* gaseous dicarbonyl(cyclopentadienyl)(ethyl)ruthenium (RuCpEt(CO)2), C atom (bonded to 2 H, C and Ru), gas phase, single molecule: HSE06 ΔSCF on r²SCAN+rVV10 geometries (remark: its lab check passed, but lacked some of these elements) core-level C 1s binding energy (from the vacuum level, calibrated to one measured line) 289.42 eV, core-level C 1s binding-energy shift (relative to C bonded to 4 H in gaseous CH4) -1.42 eV
* free-standing (100) film of 6 cation layers cut from body-centred tetragonal (P42/mnm) GaN, 2×1 slab supercell, top and bottom each binding 2 HF per 35 Å² cell, (hkl) in the 5.5 × 5.5 × 3.2 Å setting: r²SCAN on r²SCAN+rVV10 geometries (remark: not checked against measurements) surface energy (mean of both faces, relative to the crystal and free HF at 0 K) -0.8 J/m2, energy relative to the bulk wurtzite (P63mc) phase and free HF at 0 K -24.1 meV per cation, energy of the crystal that it was cut from relative to the bulk wurtzite (P63mc) phase 112.8 meV per cation, energy change from the bare film (per HF taken up, negative if favorable) -2.231 eV
* gaseous CoCl2(NH2)⁻, quartet, anion of: amidodichlorocobalt: ωB97X-D3(BJ) Co-Cl distance (center to ligand) 2.264 Å, Co-N distance 1.863 Å, Cl-Co-Cl angle 123 degrees, Cl-Co-N angle 118 degrees
* OH-terminated amorphous TiO2 (4.1 OH nm⁻²), reaction MoO2(acac)2 → MoO2(acac)* + acac* (MoO2(acac)2 = bis(acetylacetonato)dioxomolybdenum), 1.46 nm² of surface per supercell: r²SCAN+rVV10 (remark: an unconfirmed saddle; one patch of a glass that a learned potential made) Bader charge of the reacting Ti atom at the transition state 2.38 e, Bader charge of the reacting Mo atom at the transition state 2.77 e